Simulation summary

Sc₃CoAl₅ [Amm2, orthorhombic], substitutional Ir impurity at the Co site (IrCo), 1 out of 4
functional: GGA-PBEsol
electronic density of states near the Fermi level (within about 0.4 eV): 0.534 states/eV per atom

BaNiSn2 [R-3m]
functional: r²SCAN
enthalpy of formation: -0.5 eV/atom

ordered In₀.₆Al₀.₄P₀.₈Sb₀.₂ (112̄0) surface [R3m, rhombohedral], 8.3 Å thick
functional: HSE
mean nearest-neighbour (NN) spacing: 2.466 angstrom
film thickness (nucleus to nucleus): 7.205 angstrom
minimum nearest-neighbour distance: 2.323 angstrom

Y₂CuAgSe₄ [Pm, monoclinic]
functional: GGA-PBEsol
mean atomic volume: 24 Å3/atom

MgCdZn2Te4 [R3m], (11-20) surface, 8.8 Å film
functional: r²SCAN+D3(BJ)-ATM
ionization potential (IP): 5.6 eV

ordered AlP₀.₅As₀.₅ (112̄0) surface [R3̄m, rhombohedral], 9.0 Å thick
functional: r²SCAN
theoretical E_g: 0.0 eV

Ag₉Al₂Sn [P4/mmm, tetragonal], neutral C interstitial (Cᵢ), 24-atom supercell, referenced to the pure elements
functional: GGA-PBEsol
defect formation energy: 3.0 eV

vanadium dioxide (VO₂) [Pbca, orthorhombic]
functional: r²SCAN
D_calc: 4.510 g cm⁻³
mean nearest-neighbour (NN) spacing: 1.790 angstrom
cell length a: 5.089 angstrom
lattice parameter b: 9.042 angstrom
unit-cell parameter c: 5.309 angstrom
average nearest-neighbor distance around V (CN = 6): 1.932 angstrom
measured: VO2 (P21/c): density = 4.65 g/cm³

HfTiSe2Te2 [Cm], sheet, 2 layers
functional: r²SCAN+D3(BJ)
mean nearest-neighbour (NN) spacing: 2.656 angstrom
distance between the outermost atomic planes: 10.04 angstrom
avg. interlayer spacing: 6.509 angstrom

yttrium disilicate (Y₂Si₂O₇) [P2₁/m, monoclinic], substitutional Bi impurity at the Si site (BiSi) (site 1 of 2), 1 out of 8
functional: LDA
net spin magnetization integrated over the cell: 1 μB
largest local spin magnetic moment μ_spin: 0.234 μB

Ta₄IrCo [P4/mcc, tetragonal]
functional: PET-OMat-S (machine-learned potential)
K_0: 223 GPa

Hf2Ti2SSe7 [P3m1], Sc substituting for Ti (site 2 of 2), 25% Sc
functional: r²SCAN+D3(BJ)
remark: doubtful: the average over energy may be far from the value at the Fermi level itself, and can even change the other way
electronic density of states near the Fermi level (within about 0.4 eV): 0.204 states/eV per atom

Hf3Ni2Si4 [C2/m], Ge substituting for Si (3-fold site), 1 in 12
functional: r²SCAN
cell length a: 9.606 angstrom
lattice parameter b: 3.912 angstrom
unit-cell parameter c: 7.588 angstrom
mean dopant–neighbour distance over the 3 closest atoms: 2.383 angstrom
volume change per atom: 0.642 %

Y₂ZnO₄ [C2/m, monoclinic], substitutional Bi impurity at the Y site (BiY) (site 2 of 2), 1 out of 8
functional: HSE
cell length a: 13.39 angstrom
lattice parameter b: 3.549 angstrom
unit-cell parameter c: 9.800 angstrom
mean dopant–neighbour distance over the 7 closest atoms: 2.428 angstrom
volume change per atom: 1.574 %

HP3-silicon disulfide
functional: MACE-MPA-0 (machine-learned potential)
arithmetic mean of the Voigt and Reuss shear moduli: 17.46 GPa
E_VRH: 42.81 GPa
elastic stiffness constant C11: 48.05 GPa
elastic stiffness constant C12: 0.51 GPa
elastic stiffness constant C13: 24.57 GPa
elastic stiffness constant C33: 54.32 GPa

RbTlIn₂I₄ [P2/m, monoclinic]
functional: LDA
remark: doubtful: it includes the strain energy of another functional's geometry
enthalpy of formation: -0.9 eV/atom